First-principles data

* hydroxylated α-cristobalite SiO<sub>2</sub>(101) (single silanols, 4.9 OH/nm²), band of the antisymmetric N-C stretch of CH3 bonded to N (3 modes per cell) at the reacting site after the step Ge-O-H* + Hf(NMe2)4 → Ge-O-Hf(NMe2)3* + HNMe2 (earlier: GeCl4 binds at O-H and loses Cl as HCl, then H2O replaces the grafted group's Cl with OH, releasing HCl (three times)), cell area 1.6 nm²: PBEsol (remark: the product may have lower forms) ⟨d⟩ of the stretching bonds 1.450 angstrom
* monoclinic HfO2 (P21/c), S on O's site next to interstitial H, on the O site with 3 Hf neighbours at a mean 2.08 Å, net spin 0 μB at charge +3 and 1 μB at charge +2: HISS + one-dimensional multiphonon theory with HSE06 coupling (remark: it has rearranged away from the named sites; a lower electronic state was found; one charge is never the lowest (negative U); the host also self-traps holes; other routes probably dominate; the repulsion is overstated; such values missed their lab check badly, and real capture can be far faster) hole trapping cross-section at room temperature, direct multiphonon mechanism, trap charge +2 before capture 8.4e-22 cm²